DFT results

At the DFT-PBEsol level, the N_Se defect in ordered ZnSe0.5S0.5 (P-4m2) (1-in-8 doping, with +2% equibiaxial strain parallel to (001)) shows a cell length a of 3.966 angstrom, a cell length c of 5.190 angstrom, an average distance from the dopant site to its 4 nearest neighbors of 1.958 angstrom and a relative change in mean atomic volume of -3.319 %. At the DFT-PBE level, the As_P defect (next to 6 Ti) in TiWCP (P-6m2) (on 1 of 8 sublattice sites) shows a cell length a of 3.195 angstrom, a cell length c of 11.45 angstrom, an average distance from the dopant site to its 6 nearest neighbors of 2.558 angstrom and a relative change in mean atomic volume of 0.725 %. According to DFT-PBEsol, the Al_Si defect in ordered Ge0.5Si0.5O2 (Cmmm) (on 1 of 4 sublattice sites) has a cell length a of 6.144 angstrom, a b-axis length of 6.150 angstrom, a cell length c of 2.814 angstrom, an average distance from the dopant site to its 6 nearest neighbors of 1.887 angstrom and a relative change in mean atomic volume of 1.854 %. According to DFT-PBEsol, the Ir_Fe defect in löllingite (iron diarsenide) (on 1 of 8 sublattice sites) has a cell length a of 5.259 angstrom, a b-axis length of 5.939 angstrom, a cell length c of 2.880 angstrom, an average distance from the dopant site to its 6 nearest neighbors of 2.448 angstrom and a relative change in mean atomic volume of 2.241 %. At the DFT-PBE level, the In_Mg defect in B2 MgAg (on 1 of 16 sublattice sites) shows a cell length a of 3.340 angstrom, an average distance from the dopant site to its 8 nearest neighbors of 2.938 angstrom and a relative change in mean atomic volume of 0.587 %. According to DFT-PBEsol, ordered Ta0.5Nb0.5C (P4/mmm) has a cell length a of 3.144 angstrom, a cell length c of 4.445 angstrom, a mass density of 11.26 g/cm^3, an average nearest-neighbor distance ⟨dNN⟩ of 2.222 angstrom and a minimum distance between any two atoms of 2.222 angstrom. At the DFT-r2SCAN level, O substituting for N (site 7 of 8) in Ge3Si3N8 (Pm) (1 in 16) shows a cell length a of 7.821 angstrom, a b-axis length of 3.025 angstrom, a cell length c of 7.864 angstrom, an average distance from the dopant site to its 3 nearest neighbors of 1.850 angstrom and a relative change in mean atomic volume of 1.546 %. According to DFT-PBE, YNbO4 (yttrium niobate) (Cmmm) has a cell length a of 6.931 angstrom, a b-axis length of 7.163 angstrom, a cell length c of 3.236 angstrom, a mass density of 5.081 g/cm^3, an average nearest-neighbor distance ⟨dNN⟩ of 2.030 angstrom and an avg. distance from Nb to its 6 NNs of 2.022 angstrom. Measurements on YNbO4 (β-fergusonite, C2/c) find a density of 5.57 g/cm³ (calculated from cell). At the DFT-PBE level, Pb2Sn4S3Se3 (Pm) shows a cell length a of 7.361 angstrom, a b-axis length of 4.246 angstrom and a cell length c of 10.51 angstrom. According to DFT-PBEsol, the Ga_Si defect in WGeSi (C2/m) (on 1 of 12 sublattice sites) has a cell length a of 8.667 angstrom, a b-axis length of 3.261 angstrom, a cell length c of 6.519 angstrom, an average distance from the dopant site to its 10 nearest neighbors of 2.690 angstrom and a relative change in mean atomic volume of 0.464 %. According to rev-vdW-DF2, the Br_Te defect (next to 3 W) in ordered W0.5Mo0.5Te2 (P-6m2) (doped with 25% bromine) has a cell length a of 3.460 angstrom, a cell length c of 14.30 angstrom, an average distance from the dopant site to its 3 nearest neighbors of 2.746 angstrom and a relative change in mean atomic volume of -2.748 %. At the r2SCAN+rVV10 level, Mo3ReTe8 (Pmm2) shows a cell length a of 3.499 angstrom, a b-axis length of 14.27 angstrom and a cell length c of 6.155 angstrom. At the DFT-PBE level, InAs (indium(III) arsenide) (Imm2) (with +2.25% equibiaxial strain applied parallel to (110)) shows a cell length a of 4.316 angstrom, a b-axis length of 4.463 angstrom and a cell length c of 6.312 angstrom. According to DFT-PBE, GaAlPSb (I212121) has a cell length a of 5.851 angstrom, a b-axis length of 5.851 angstrom and a cell length c of 11.77 angstrom. According to DFT-PBEsol, the Zr_Ti defect in L10 titanium aluminide (doped with 6.25% zirconium) has a cell length a of 2.809 angstrom, a cell length c of 4.049 angstrom, an average distance from the dopant site to its 12 nearest neighbors of 2.870 angstrom and a relative change in mean atomic volume of 1.233 %. At the DFT-PBE level, Ti3CN2 (P-3m1) shows a cell length a of 3.025 angstrom and a cell length c of 7.412 angstrom.